Relaxed structures from a DFT study of N on O's site near the interface of amorphous Al2O3 on amorphous In3GaZn2O8

They can include metastable forms and reference structures, such as a clean host or a free molecule. Learned potentials proposed many of the starting structures, and made any amorphous part.

A periodic cell (Al52Ga10In30NO157Zn20, net moment 1 μB), relaxed in r2SCAN:
270
Lattice="11 0 0 0 11 0 0 0 26.1985" pbc="T T T"
O 7.543 9.475 0.244
O 0.333 10.069 0.205
In 8.238 3.514 0.4
In 2.556 3.738 0.647
O 5.542 7.162 0.622
Zn 6.94 0.239 0.808
Zn 3.599 0.334 0.771
O 9.229 5.177 1.001
Ga 5.731 5.271 1.047
In 3.465 7.449 1.097
In 9.398 9.106 1.083
O 5.975 3.187 1.15
O 1.314 7.732 1.153
O 3.855 5.213 1.416
In 0.092 6.025 1.415
Zn 0.048 2.399 1.628
O 9.178 2.228 1.704
O 3.276 9.668 1.732
O 3.296 2.026 1.913
Zn 1.341 9.717 1.955
O 1.042 3.958 2.263
O 5.858 0.101 2.426
O 9.45 7.484 2.404
O 0.868 0.776 2.572
O 8.863 10.513 2.577
O 6.535 5.629 2.749
Zn 8.469 5.715 2.713
In 5.334 2.112 2.795
O 3.942 7.256 3.155
Zn 4.136 5.184 3.421
Ga 10.33 0.077 3.53
Ga 2.348 1.527 3.475
Zn 8.874 2.72 3.529
O 0.577 6.495 3.602
O 0.253 9.425 3.63
In 4.297 9.445 3.558
O 7.165 1.961 3.931
O 9.45 4.495 4.006
Ga 10.206 7.722 4.114
In 7.279 10.694 4.148
O 4.721 3.522 4.207
O 6.163 8.917 4.218
O 3.573 0.364 4.266
In 0.659 4.417 4.308
Zn 2.316 7.111 4.277
O 10.05 1.504 4.606
In 6.44 6.877 4.566
O 2.661 5.279 4.817
O 1.784 2.563 4.889
O 8.559 7.122 5.009
O 2.952 8.706 5.204
Zn 1.193 9.484 5.372
In 6.329 2.862 5.63
O 8.878 10.158 5.561
O 6.879 4.977 5.672
O 10.869 8.081 5.894
Zn 4.338 0.475 6.039
O 6.383 0.493 5.988
In 8.978 4.973 6.062
In 3.164 3.88 6.184
O 5.151 6.874 6.232
O 0.122 4.827 6.294
In 9.182 1.035 6.481
Zn 1.196 1.59 6.539
O 4.524 2.35 6.605
O 8.146 2.939 6.753
In 8.908 8.397 6.839
O 1.191 10.651 6.86
Zn 0.406 6.545 7.057
In 3.902 8.213 7.09
Zn 5.891 5.457 7.308
O 10.627 1.995 7.523
O 4.35 10.237 7.559
O 2.13 2.86 7.739
O 9.386 6.408 7.657
O 1.802 7.733 7.849
O 7.184 8.712 7.952
In 6.461 10.738 7.995
O 4.197 4.697 8.058
Ga 0.945 9.448 8.201
O 8.385 0.536 8.392
In 4.008 2.519 8.689
O 10.189 9.139 8.777
O 5.972 1.7 8.919
In 7.798 2.762 8.854
O 6.847 4.818 8.916
In 0.404 3.007 9.12
O 4.417 7.968 9.195
Zn 8.666 5.578 9.256
O 9.457 3.828 9.73
O 3.281 0.961 9.827
Zn 2.261 7.481 9.796
O 1.829 9.579 9.827
In 3.987 10.033 9.816
In 6.58 8.12 9.871
In 4.807 5.214 10.026
In 9.301 0.082 10.185
O 6.101 10.162 10.175
Ga 10.147 8.053 10.331
O 10.938 1.292 10.356
O 1.825 3.804 10.406
O 8.505 7.183 10.41
O 0.506 6.897 10.615
Zn 1.587 0.367 10.651
O 4.606 3.244 10.705
Zn 5.947 1.602 10.908
O 7.966 1.657 10.886
O 3.192 6.328 11.038
O 6.012 6.479 11.153
O 9.849 9.508 11.518
Ga 2.997 2.887 11.61
In 9.204 2.965 11.883
In 1.385 5.366 11.869
O 3.739 9.521 11.993
N 2.059 1.361 12.231
Zn 7.855 6.4 12.155
In 4.486 7.459 12.296
O 10.839 3.99 12.445
O 7.948 4.544 12.625
O 5.301 1.218 12.676
O 6.241 8.549 12.699
Zn 5.519 10.328 12.774
O 2.92 4.226 12.862
O 9.985 1.395 13.307
Ga 9.91 8.968 13.301
O 8.7 7.565 13.508
Ga 0.805 1.452 13.596
In 2.457 9.449 13.634
O 0.613 8.391 13.742
O 0.851 5.686 14.024
O 3.397 7.519 14.008
Ga 5.879 2.038 14.197
O 5.663 3.886 14.245
Al 10.936 4.223 14.174
Al 7.502 4.213 14.3
Zn 3.853 4.527 14.404
O 7.686 2.412 14.464
In 7.127 8.518 14.591
O 1.35 10.97 14.558
O 6.34 10.471 14.667
O 0.913 2.886 14.752
O 9.399 9.926 14.825
Al 0.727 7.106 14.964
O 9.428 4.481 15.073
In 9.127 1.08 15.223
O 7.263 5.705 15.365
O 3.06 9.391 15.714
O 5.227 1.578 15.926
O 4.039 5.786 15.931
O 10.189 7.263 15.879
Al 3.63 7.646 15.858
O 5.609 7.696 15.947
Al 8.953 5.978 15.968
O 1.908 6.898 16.223
Al 6.128 0.071 16.289
O 2.996 3.542 16.287
Al 9.752 8.972 16.32
Al 1.823 10.538 16.262
Al 5.757 5.872 16.41
Al 1.215 2.652 16.509
O 8.064 8.479 16.632
O 10.377 2.064 16.704
Al 2.356 5.206 16.703
O 7.811 0.402 16.795
O 2.052 1.155 16.88
O 0.28 9.739 16.929
Al 4.526 2.88 16.954
O 0.63 4.333 17.036
O 5.721 4.193 17.228
Al 9.761 3.599 17.38
O 5.478 9.863 17.397
Al 6.519 8.295 17.495
O 8.87 5.183 17.552
O 8.023 2.899 17.819
O 3.838 7.769 17.87
O 6.599 6.43 17.975
Al 7.247 4.467 18.123
O 2.577 10.275 18.218
Al 7.896 1.245 18.345
Al 4.07 9.422 18.352
O 4.19 2.051 18.455
O 2.527 5.322 18.456
Al 2.527 1.154 18.713
Al 0.817 9.645 18.67
O 1.413 2.598 18.803
Al 2.685 6.984 18.953
Al 1.081 4.396 19.085
O 6.449 0.634 19.169
O 10.18 3.518 19.179
O 1.305 8.027 19.163
O 6.8 8.578 19.251
O 10.127 9.122 19.267
O 9.306 0.909 19.368
O 0.015 5.784 19.446
Al 10.864 1.877 19.532
O 0.768 0.233 19.558
Al 7.185 6.846 19.697
O 7.473 4.77 19.875
Al 9.408 5.068 19.948
Al 10.638 7.469 19.91
Al 5.053 1.583 19.97
O 8.896 6.842 20.04
O 4.503 9.398 20.143
Al 6.351 10.034 20.292
Al 9.451 10.38 20.265
O 3.324 0.92 20.406
O 3.399 6.815 20.554
O 1.806 4.341 20.903
O 5.901 6.431 20.873
O 5.886 2.873 20.967
O 7.943 10.244 21.074
O 0.41 1.93 21.274
Al 6.108 4.675 21.319
Al 4.793 7.804 21.3
O 5.539 0.405 21.389
Al 0.926 0.217 21.465
O 2.052 9.852 21.548
Al 3.765 10.521 21.484
O 9.81 4.661 21.629
Al 2.911 5.526 21.645
O 0.121 7.459 21.625
O 10.385 10.426 21.74
O 6.133 8.823 21.974
Al 1.341 3.121 22.09
O 4.331 4.604 22.206
Al 6.478 1.714 22.301
Al 1.671 8.18 22.392
Al 0.079 5.78 22.525
O 3.591 8.292 22.59
O 8.142 2.306 22.686
Al 7.524 9.598 22.66
O 7.152 4.873 22.828
O 1.854 6.327 22.809
O 2.734 2.434 23.004
Al 8.79 4.108 22.973
O 0.607 4.066 23.338
O 3.952 10.932 23.297
O 0.988 0.44 23.435
Al 10.414 10.01 23.434
Al 4.112 3.424 23.514
O 8.942 8.912 23.475
O 7 0.1 23.572
O 5.557 2.41 23.686
O 9.783 5.9 23.77
Al 2.623 0.88 23.883
O 0.711 8.824 23.863
O 4.959 6.435 24.091
Al 6.51 5.766 24.239
Al 4.101 7.907 24.215
Al 8.51 1.508 24.257
Al 9.203 7.389 24.423
Al 5.381 10.802 24.351
O 9.801 0.328 24.57
O 9.312 3.364 24.599
O 7.509 7.119 24.846
O 5.344 9.099 24.822
Al 0.04 3.855 24.97
O 3.976 3.392 25.298
O 2.775 8.045 25.347
Al 0.504 0.61 25.361
O 2.324 0.626 25.56
Al 5.656 2.588 25.592
O 6.559 4.604 25.575
Al 0.982 8.411 25.624
O 7.431 1.786 25.652
O 5.16 0.766 25.829
O 10.226 7.772 25.8
Al 6.509 8.216 25.833
O 0.43 2.333 25.861
O 0.998 4.956 25.969

A periodic cell (Al52Ga10In30NO157Zn20, charge +1), relaxed in r2SCAN:
270
Lattice="11 0 0 0 11 0 0 0 26.1985" pbc="T T T"
O 0.326 10.074 0.211
O 7.534 9.479 0.257
In 8.242 3.516 0.4
In 2.562 3.749 0.65
O 5.54 7.173 0.631
Zn 6.902 0.238 0.788
Zn 3.582 0.343 0.763
O 9.235 5.176 1.017
Ga 5.736 5.284 1.046
O 5.98 3.195 1.148
In 3.462 7.46 1.103
In 9.389 9.104 1.091
O 1.308 7.737 1.157
O 3.861 5.219 1.429
In 0.097 6.028 1.419
Zn 0.051 2.42 1.62
O 9.181 2.24 1.722
O 3.276 9.678 1.741
O 3.302 2.031 1.927
Zn 1.339 9.713 1.957
O 1.05 3.973 2.277
O 5.856 0.115 2.436
O 9.465 7.487 2.429
O 0.871 0.797 2.572
O 8.882 10.504 2.607
Zn 8.475 5.717 2.721
In 5.354 2.124 2.791
O 6.538 5.631 2.76
O 3.937 7.265 3.171
Zn 4.142 5.18 3.426
Ga 10.355 0.09 3.525
Ga 2.35 1.534 3.485
Zn 8.891 2.721 3.548
O 0.598 6.511 3.634
In 4.297 9.451 3.569
O 0.28 9.439 3.662
O 7.185 1.952 3.961
O 9.463 4.5 4.027
Ga 10.226 7.736 4.137
In 7.284 10.689 4.147
O 4.724 3.509 4.216
O 6.178 8.914 4.175
O 3.518 0.337 4.306
In 0.673 4.438 4.322
Zn 2.339 7.115 4.317
O 10.077 1.498 4.636
In 6.45 6.892 4.566
O 1.787 2.565 4.921
O 2.688 5.279 4.85
O 8.573 7.13 5.042
O 2.995 8.696 5.271
Zn 1.228 9.479 5.396
In 6.332 2.87 5.631
O 8.844 10.157 5.612
O 6.884 4.981 5.666
O 10.883 8.095 5.928
O 6.31 0.439 5.977
Zn 4.294 0.487 6.067
In 8.991 5.002 6.067
In 3.157 3.856 6.204
O 0.147 4.826 6.324
O 5.254 6.986 6.31
In 9.194 1.039 6.49
Zn 1.191 1.566 6.542
O 4.541 2.359 6.632
O 8.16 2.936 6.762
In 8.909 8.401 6.87
O 1.264 10.639 6.892
Zn 0.43 6.559 7.081
In 3.918 8.248 7.17
Zn 5.915 5.481 7.292
O 10.656 1.886 7.626
O 9.408 6.421 7.678
O 4.274 10.328 7.706
O 2.179 2.754 7.805
O 1.825 7.748 7.926
O 4.208 4.715 8.038
In 6.453 10.733 7.979
O 7.225 8.747 8.069
Ga 0.998 9.474 8.257
O 8.373 0.541 8.385
In 4.044 2.543 8.727
O 10.243 9.171 8.837
O 5.939 1.663 8.907
In 7.795 2.76 8.855
O 6.897 4.81 8.887
In 0.45 2.914 9.195
Zn 8.7 5.582 9.271
O 4.415 7.994 9.284
O 9.495 3.817 9.775
Zn 2.355 7.457 9.862
O 1.866 9.654 9.897
In 3.952 10.129 9.907
In 4.908 5.276 9.966
In 6.627 8.225 10.008
In 9.4 0.078 10.116
O 6.06 10.275 10.208
O 1.901 3.731 10.428
O 8.576 7.195 10.427
Ga 10.23 8.037 10.373
O 3.171 1.152 10.47
O 0.012 1.281 10.537
O 4.784 3.321 10.64
O 0.596 6.87 10.669
O 8.005 1.633 10.814
Zn 6.049 1.422 10.887
Zn 1.464 0.167 11.149
O 3.271 6.221 11.111
O 6.101 6.483 11.153
Ga 3.225 2.78 11.476
O 9.918 9.527 11.518
In 9.145 2.97 11.872
In 1.481 5.237 11.869
O 3.836 9.439 11.953
Zn 7.933 6.428 12.164
In 4.583 7.42 12.312
O 10.987 3.664 12.532
O 8.038 4.577 12.648
O 6.328 8.589 12.627
O 5.309 1.25 12.653
Zn 5.489 10.341 12.815
O 2.83 3.796 12.926
N 1.899 0.469 13.173
O 9.835 1.386 13.255
Ga 0.614 1.841 13.328
Ga 9.925 9.028 13.305
O 8.74 7.589 13.512
In 2.465 9.385 13.528
O 0.615 8.402 13.721
O 0.801 5.698 13.893
O 3.413 7.482 13.959
Ga 5.882 2.069 14.178
O 5.665 3.921 14.16
Al 10.908 4.258 14.235
Al 7.506 4.239 14.308
Zn 3.813 4.373 14.415
O 1.031 0.012 14.463
O 7.673 2.448 14.511
In 7.146 8.529 14.57
O 6.306 10.455 14.658
O 0.843 2.901 14.804
O 9.342 9.922 14.834
Al 0.702 7.099 14.906
O 9.401 4.536 15.081
In 9.135 1.083 15.226
O 7.238 5.729 15.348
O 2.985 9.413 15.587
Al 3.609 7.644 15.808
O 5.218 1.593 15.896
O 4.017 5.768 15.874
O 10.199 7.265 15.863
O 5.583 7.703 15.905
Al 8.908 6.037 15.994
O 1.895 6.877 16.141
Al 1.772 10.562 16.153
Al 6.107 0.081 16.274
O 2.984 3.536 16.265
Al 9.738 8.963 16.317
Al 5.724 5.872 16.379
Al 1.183 2.64 16.547
O 8.061 8.4 16.615
O 10.343 2.066 16.731
Al 2.346 5.205 16.68
O 7.794 0.394 16.781
O 2.052 1.14 16.813
Al 4.511 2.872 16.946
O 0.269 9.764 16.868
O 0.608 4.356 17
O 5.701 4.19 17.194
Al 9.728 3.615 17.379
O 5.456 9.857 17.364
Al 6.492 8.286 17.471
O 8.838 5.198 17.553
O 7.999 2.908 17.819
O 3.796 7.783 17.81
O 6.551 6.429 17.956
Al 7.212 4.474 18.116
O 2.575 10.272 18.176
Al 7.879 1.246 18.331
Al 4.062 9.422 18.342
O 4.172 2.039 18.435
O 2.51 5.332 18.427
Al 0.818 9.657 18.617
Al 2.512 1.131 18.679
O 1.395 2.598 18.708
Al 2.67 6.993 18.928
O 6.429 0.633 19.148
Al 1.063 4.406 19.067
O 1.288 8.035 19.117
O 10.178 3.532 19.166
O 6.777 8.581 19.222
O 10.117 9.137 19.209
O 9.294 0.912 19.348
O 0.002 5.796 19.429
O 0.773 0.243 19.507
Al 10.851 1.878 19.492
Al 7.164 6.85 19.683
O 7.452 4.787 19.864
Al 9.391 5.086 19.935
Al 10.625 7.485 19.882
Al 5.037 1.586 19.959
O 8.88 6.86 20.012
O 4.489 9.397 20.127
Al 9.439 10.377 20.237
Al 6.339 10.034 20.279
O 3.303 0.921 20.385
O 3.384 6.823 20.527
O 1.803 4.331 20.866
O 5.884 6.439 20.866
O 5.872 2.878 20.954
O 7.935 10.242 21.053
O 0.42 1.934 21.226
Al 6.09 4.682 21.317
Al 4.778 7.809 21.292
Al 0.928 0.221 21.427
O 5.525 0.411 21.371
O 2.047 9.85 21.525
Al 3.756 10.529 21.469
O 9.791 4.678 21.614
Al 2.896 5.528 21.617
O 0.107 7.478 21.598
O 10.386 10.428 21.703
O 6.119 8.834 21.955
Al 1.332 3.124 22.071
O 4.315 4.615 22.196
Al 6.466 1.721 22.294
Al 1.658 8.185 22.377
Al 0.057 5.795 22.506
O 3.578 8.283 22.585
Al 7.515 9.605 22.645
O 8.131 2.316 22.679
O 7.139 4.882 22.823
O 1.832 6.326 22.777
O 2.723 2.444 22.996
Al 8.779 4.119 22.965
O 0.589 4.067 23.316
O 3.939 10.937 23.283
O 0.976 0.444 23.408
Al 10.415 10.026 23.406
Al 4.099 3.437 23.51
O 8.938 8.927 23.459
O 6.983 0.108 23.555
O 5.546 2.421 23.679
O 9.773 5.917 23.758
Al 2.607 0.885 23.867
O 0.702 8.829 23.853
O 4.95 6.436 24.102
Al 8.507 1.52 24.249
Al 6.506 5.775 24.238
Al 4.09 7.908 24.214
Al 5.367 10.807 24.339
Al 9.196 7.407 24.414
O 9.797 0.336 24.555
O 9.305 3.376 24.593
O 7.502 7.134 24.84
O 5.333 9.105 24.818
Al 0.04 3.855 24.957
O 3.974 3.402 25.298
O 2.766 8.048 25.35
Al 0.491 0.611 25.358
O 2.312 0.627 25.546
O 7.427 1.792 25.646
Al 5.654 2.598 25.584
O 6.564 4.616 25.578
Al 0.972 8.418 25.619
O 5.152 0.771 25.823
O 10.217 7.78 25.8
Al 6.5 8.224 25.831
O 0.416 2.334 25.857
O 0.996 4.95 25.968

A periodic cell (Al52Ga10In30NO157Zn20, charge +1), relaxed in r2SCAN:
270
Lattice="11 0 0 0 11 0 0 0 26.1985" pbc="T T T"
O 0.329 10.067 0.212
O 7.539 9.47 0.255
In 8.25 3.502 0.399
In 2.56 3.741 0.649
O 5.553 7.159 0.642
Zn 6.918 0.23 0.802
Zn 3.593 0.333 0.766
O 9.229 5.166 1.022
Ga 5.738 5.266 1.052
In 3.471 7.447 1.098
In 9.397 9.107 1.082
O 5.979 3.185 1.161
O 1.32 7.733 1.161
O 3.861 5.21 1.428
In 0.085 6.035 1.405
Zn 0.055 2.405 1.621
O 9.188 2.22 1.717
O 3.279 9.67 1.734
O 3.305 2.024 1.923
Zn 1.343 9.709 1.953
O 1.055 3.95 2.275
O 5.86 0.09 2.444
O 9.445 7.485 2.411
O 0.874 0.779 2.575
O 8.867 10.505 2.592
Zn 8.469 5.71 2.723
In 5.339 2.109 2.799
O 6.532 5.618 2.771
O 3.949 7.261 3.163
Zn 4.141 5.182 3.423
Ga 10.342 0.083 3.517
Ga 2.353 1.524 3.476
Zn 8.886 2.711 3.537
O 0.577 6.497 3.607
O 0.256 9.426 3.636
In 4.305 9.45 3.551
O 7.173 1.956 3.937
O 9.456 4.486 4.02
Ga 10.209 7.726 4.113
In 7.286 10.682 4.146
O 4.717 3.514 4.229
O 3.57 0.36 4.28
In 0.665 4.425 4.306
Zn 2.319 7.114 4.269
O 6.154 8.917 4.261
O 10.062 1.488 4.629
In 6.438 6.872 4.569
O 2.664 5.281 4.826
O 1.79 2.558 4.903
O 8.561 7.107 5.018
O 2.948 8.71 5.211
Zn 1.193 9.492 5.371
In 6.34 2.852 5.633
O 8.861 10.139 5.585
O 6.884 4.964 5.694
O 10.873 8.078 5.901
Zn 4.351 0.467 6.039
O 6.395 0.495 5.997
In 8.987 4.967 6.065
In 3.183 3.854 6.156
O 5.149 6.852 6.242
O 0.135 4.814 6.307
In 9.18 1.009 6.485
Zn 1.174 1.605 6.532
O 4.535 2.338 6.625
O 8.16 2.923 6.762
In 8.909 8.376 6.84
O 1.124 10.672 6.857
Zn 0.416 6.541 7.05
In 3.904 8.21 7.076
Zn 5.889 5.443 7.315
O 10.609 2.059 7.513
O 4.351 10.235 7.571
O 9.394 6.392 7.667
O 2.133 2.836 7.755
O 1.802 7.742 7.854
O 7.182 8.695 7.951
In 6.478 10.723 7.987
O 4.201 4.678 8.072
Ga 0.929 9.446 8.19
O 8.402 0.538 8.408
In 4.02 2.524 8.697
O 10.185 9.13 8.785
O 5.971 1.68 8.928
In 7.801 2.748 8.858
O 6.852 4.8 8.922
In 0.409 3.035 9.135
O 4.408 7.947 9.187
Zn 8.672 5.565 9.262
O 9.461 3.807 9.744
Zn 2.291 7.46 9.781
O 1.84 9.619 9.8
In 4.019 9.997 9.809
O 3.333 0.95 9.879
In 6.6 8.111 9.873
In 4.83 5.204 10.04
In 9.296 0.065 10.21
O 6.125 10.155 10.164
O 0.022 1.205 10.252
Ga 10.163 8.044 10.334
O 1.845 3.778 10.421
O 8.524 7.173 10.412
Zn 1.654 0.36 10.639
O 0.539 6.903 10.61
O 4.616 3.233 10.709
Zn 5.954 1.56 10.908
O 7.977 1.648 10.886
O 3.205 6.305 11.042
O 6.02 6.489 11.148
O 9.864 9.504 11.519
Ga 3.027 2.869 11.64
In 9.137 2.997 11.927
In 1.396 5.364 11.878
O 3.742 9.508 11.974
N 2.062 1.323 12.199
Zn 7.857 6.431 12.167
In 4.494 7.45 12.307
O 10.824 3.989 12.42
O 7.892 4.569 12.603
O 5.28 1.221 12.67
O 6.239 8.554 12.703
Zn 5.495 10.326 12.804
O 2.913 4.201 12.882
O 9.951 1.377 13.255
Ga 9.907 8.983 13.31
Ga 0.763 1.467 13.534
O 8.696 7.585 13.511
In 2.457 9.451 13.62
O 0.611 8.407 13.739
O 0.842 5.701 14
O 3.389 7.52 14.002
Ga 5.871 2.047 14.193
O 5.652 3.892 14.239
Al 10.923 4.241 14.151
Al 7.484 4.238 14.292
O 7.686 2.425 14.412
Zn 3.841 4.521 14.431
O 1.358 0.005 14.517
In 7.117 8.524 14.602
O 0.894 2.885 14.704
O 6.331 10.483 14.664
O 9.402 9.947 14.827
O 9.397 4.514 15.002
Al 0.717 7.115 14.957
In 9.109 1.09 15.21
O 7.245 5.73 15.351
O 3.047 9.404 15.69
O 5.222 1.591 15.917
O 4.03 5.799 15.937
Al 8.944 5.984 15.946
O 10.178 7.275 15.867
Al 3.62 7.656 15.861
O 5.598 7.711 15.949
O 1.897 6.904 16.213
Al 1.821 10.557 16.249
Al 6.117 0.082 16.291
O 2.989 3.552 16.262
Al 9.747 8.984 16.324
Al 5.749 5.887 16.415
Al 1.199 2.661 16.466
O 8.055 8.501 16.628
O 10.361 2.082 16.665
Al 2.339 5.213 16.703
O 7.8 0.419 16.786
O 2.037 1.174 16.865
Al 4.52 2.893 16.95
O 0.281 9.754 16.913
O 0.62 4.333 17.004
O 5.721 4.202 17.218
Al 9.759 3.596 17.398
O 5.468 9.872 17.396
O 8.864 5.176 17.519
Al 6.514 8.307 17.5
O 8.021 2.901 17.826
O 3.824 7.782 17.863
O 6.599 6.44 17.971
Al 7.246 4.473 18.118
O 2.573 10.291 18.197
Al 7.892 1.247 18.347
O 4.185 2.062 18.446
Al 4.063 9.433 18.357
O 2.516 5.326 18.452
Al 2.52 1.166 18.707
Al 0.816 9.654 18.66
O 1.406 2.605 18.809
Al 2.681 6.989 18.953
Al 1.085 4.396 19.106
O 6.443 0.638 19.167
O 10.177 3.521 19.185
O 1.303 8.035 19.156
O 10.124 9.126 19.25
O 6.796 8.585 19.252
O 9.307 0.91 19.361
O 0.012 5.785 19.443
Al 10.864 1.879 19.545
O 0.769 0.235 19.557
Al 7.185 6.852 19.698
O 7.476 4.78 19.87
Al 10.639 7.474 19.906
Al 5.05 1.592 19.965
Al 9.406 5.074 19.963
O 8.897 6.848 20.038
O 4.499 9.404 20.144
Al 6.35 10.039 20.297
Al 9.451 10.379 20.26
O 3.326 0.925 20.396
O 3.397 6.816 20.551
O 1.808 4.343 20.908
O 5.901 6.437 20.875
O 5.884 2.882 20.963
O 7.944 10.248 21.074
O 0.41 1.928 21.282
Al 6.105 4.682 21.323
Al 4.791 7.81 21.299
O 5.539 0.414 21.389
Al 0.926 0.214 21.466
Al 3.767 10.533 21.482
O 9.81 4.662 21.637
O 0.126 7.46 21.621
O 2.058 9.855 21.552
Al 2.913 5.531 21.651
O 10.387 10.418 21.735
O 6.13 8.832 21.973
Al 1.345 3.12 22.096
O 4.332 4.61 22.214
Al 6.473 1.726 22.297
Al 1.673 8.18 22.394
Al 0.081 5.781 22.531
O 3.592 8.282 22.594
O 8.139 2.304 22.689
Al 7.527 9.597 22.66
O 7.153 4.873 22.831
O 1.853 6.328 22.814
O 2.737 2.431 23.007
Al 8.789 4.102 22.978
O 0.612 4.066 23.341
O 3.954 10.931 23.299
O 0.985 0.436 23.437
Al 10.414 10.006 23.432
Al 4.111 3.426 23.52
O 8.942 8.907 23.477
O 7.006 0.099 23.58
O 5.558 2.412 23.69
O 9.79 5.9 23.778
Al 2.622 0.876 23.884
O 0.711 8.821 23.866
O 4.961 6.43 24.116
Al 6.514 5.761 24.246
Al 4.102 7.903 24.219
Al 8.493 1.485 24.253
Al 9.205 7.387 24.427
Al 5.382 10.799 24.352
O 9.798 0.321 24.571
O 9.31 3.365 24.604
O 5.344 9.096 24.828
O 7.513 7.113 24.855
Al 0.039 3.853 24.97
O 3.979 3.392 25.306
Al 0.499 0.607 25.359
O 2.777 8.044 25.354
O 2.32 0.623 25.561
Al 5.66 2.591 25.595
O 6.564 4.596 25.583
Al 0.985 8.411 25.625
O 7.431 1.78 25.659
O 5.162 0.763 25.834
O 10.23 7.763 25.81
Al 6.509 8.209 25.837
O 0.428 2.331 25.862
O 0.996 4.951 25.978
